| Crystal | System | Method | Remark | Electric quadrupole interaction constant C_Q(⁶⁷Zn) [MHz] |
|---|---|---|---|---|
| amorphous-phase InGaZnO4 | Zn atom (bonded to 4 O; 2.31 Å from the defect) at interstitial H (charge +1; as a hydroxyl; nearest metals Zn at 2.3 Å, Zn at 2.5 Å, In at 2.5 Å, In at 2.6 Å and In at 2.8 Å) | LAK on r2SCAN geometries | such values missed their lab check; a learned potential made the glass | 28.5 |